## NiTlK2F6 (R-3)
r2SCAN+U results
effective mass of electrons: 1.30 m_0

## CsKRe2O8 (R-3m)
r2SCAN meta-GGA results
effective mass of electrons: 5.50 m_0

## K2UO4 (Pbam)
r2SCAN meta-GGA results
effective mass of electrons: 15.00 m_0

## MnFrAtO6 (P312)
r2SCAN+U results
effective mass of electrons: 1.20 m_0

## W3CeCs2O12 (R-3m)
r2SCAN meta-GGA results
effective mass of electrons: 10.00 m_0

## C12H14Cl2O5S (P-1)
r2SCAN+rVV10 results
effective mass of electrons: 3.60 m_0

## Zn3TeO6 (R-3)
r2SCAN meta-GGA results
effective mass of electrons: 0.28 m_0

## C13H12FNO4 (P-1)
r2SCAN+rVV10 results
effective mass of electrons: 4.90 m_0

## Ca2Cs3At2Cl5 (I4/mmm)
r2SCAN+rVV10 results
effective mass of electrons: 0.39 m_0

## Ba4As2Te (I4_1/amd)
r2SCAN+rVV10 results
effective mass of electrons: 0.34 m_0

## CdKCsBr4 (P2_1/m)
r2SCAN+rVV10 results
effective mass of electrons: 0.45 m_0

## InScMnBr6 (P312)
r2SCAN+U+rVV10 results
effective mass of electrons: 4.50 m_0

## TaInRa2O6 (Fm-3m)
r2SCAN meta-GGA results
effective mass of electrons: 0.47 m_0

## MgCrO3 (Pnma)
r2SCAN+U results
effective mass of electrons: 3.20 m_0

## Zn2RbCsAs2 (P-3m1)
r2SCAN+rVV10 results
effective mass of electrons: 0.13 m_0

## MnGe2O6 (P42/mnm)
r2SCAN+U results
effective mass of electrons: 0.76 m_0

## PtAcBr (P-3m1)
r2SCAN+rVV10 results
effective mass of electrons: 1.70 m_0

## PbCH5SBr3 (Pm)
r2SCAN meta-GGA results
effective mass of electrons: 0.35 m_0

## RbFr3Se2 (P-4m2)
r2SCAN+rVV10 results
effective mass of electrons: 0.29 m_0

## Fe8Ba6S15 (I4/m)
r2SCAN meta-GGA results
effective mass of electrons: 5.70 m_0

## AuNaSiH6 (P1)
r2SCAN+rVV10 results
effective mass of electrons: 0.54 m_0

## NpK2I4Cl2 (C2/m)
r2SCAN+rVV10 results
effective mass of electrons: 7.20 m_0

## Al2SrTeO6 (C2/c)
r2SCAN meta-GGA results
effective mass of electrons: 2.70 m_0

## Sr3Cs2Br8 (C2/m)
r2SCAN+rVV10 results
effective mass of electrons: 0.43 m_0